Calculated properties

La2PTe (R3m), (11-20) surface, 17.0 Å film
functional: DFT-PBEsol
N(E) within ~0.2 eV of EF: 0.599 states/eV per atom

SrCuInS3 (Cmcm), As substituting for S (6-fold site), 1 in 18
functional: r²SCAN+D4
max. atomic spin moment ms: 0.154 μB

Mg2Rh4SnGe (magnesium rhodium tin germanide) (No. 123), neutral magnesium antisite on the tin site, 32-atom cell
functional: DFT-PBEsol
N(E) within ~0.4 eV of EF: 0.305 states/eV per atom

NiO2 (nickel oxide) (No. 186), two-dimensional crystal, 4 layers
functional: HSEsol
calculated direct gap Eg,dir: 2.821 eV

F5KN2O2S (No. 11), oxygen-site chlorine (2-fold site), 1 in 8
functional: OFR2
total magnetic moment per cell: 1 μB
max. atomic spin moment ms: 0.261 μB

intermetallic Mg9In2Al (No. 123)
functional: r²SCAN+SOC
N(E) within ~0.4 eV of EF: 0.376 states/eV per atom

Fe5CoPt4 (Pmmm)
functional: DFT-PBEsol
formation enthalpy: -0.14 eV per atom

Sc6AlGaO (scandium aluminum gallium oxide) (No. 216)
functional: DFT-r2SCAN
N(E) within ~0.4 eV of EF: 0.968 states/eV per atom
arithmetic mean of the Voigt and Reuss shear moduli: 48.42 GPa
Young's modulus E in the Hill approximation: 122.0 GPa
ΔE_mix vs. Fm-3m Sc6Ga2O and Fm-3m Sc6Al2O: 0.655 meV per atom
ν_VRH: 0.260
polycrystalline longitudinal sound velocity: 6.314 km/s